Simulation summary

crystal & symmetry & case & functional & result \\
\hline
MgZnGe2O6 & R3 & -1% isotropic strain within the (0001) plane & PBEsol & energy relative to the unstrained cell 3.167 meV/atom; mean in-plane stress, positive in tension -4.698 GPa \\
WMoS3Se & - & sheet, in-plane uniaxial ε = +1.6%, ⊥ shortest lattice translation, other dimensions kept constant & PET-OMAD-S (machine-learned potential) & energy relative to the unstrained cell 2.919 meV/atom; uniaxial stress, positive in tension 1.982 N/m \\
Sb2Se2Te & - & sheet, biaxial in-plane strain ε = +0.8% & SevenNet-0 (machine-learned potential) & energy relative to the unstrained cell 0.684 meV/atom; mean in-plane stress, positive in tension 0.459 N/m \\
GeSi2N4 & P21/m & -1% isotropic strain within the (001) plane & PET-OMat-S (machine-learned potential) & energy relative to the unstrained cell 2.864 meV/atom; mean in-plane stress, positive in tension -4.121 GPa \\
CaLa2TiO6 & P21/c & ε_[010] = -1.5%, uniaxial & LDA & energy relative to the unstrained cell 1.357 meV/atom; uniaxial stress, positive in tension -2.221 GPa \\
InGaO3 & Cm & -2.4% isotropic strain within the (010) plane & r2SCAN & energy relative to the unstrained cell 11.66 meV/atom; mean in-plane stress, positive in tension -6.506 GPa \\
wurtzite ZnO & P63mc & -1.5% uniaxial strain along [11-20] & Tersoff (force field) & energy relative to the unstrained cell 1.457 meV/atom; uniaxial stress, positive in tension -2.839 GPa \\
TaWS2Se2 & P3m1 & +0.75% biaxial strain in the (0001) plane & r²SCAN+rVV10 & energy relative to the unstrained cell 1.709 meV/atom; mean in-plane stress, positive in tension 1.858 GPa \\